Calculated properties

Task: estimate the r²SCAN result for a rhodium-on-aluminum substitution in sapphire (Al$_2$O$_3$) (charge state 0) (remark: such values missed their lab check, which had only other elements).
Answer: initial-state Al 2p binding-energy shift from the perfect crystal (one atom 2.6 Å from the defect's centre) 0.23 eV, initial-state Al 2p binding-energy shift from the perfect crystal (mean over 3 atoms 2.8 Å from the defect's centre) 0.01 eV and initial-state Al 2p binding-energy shift from the perfect crystal (mean over 3 atoms 3.3 Å from the defect's centre) -0.10 eV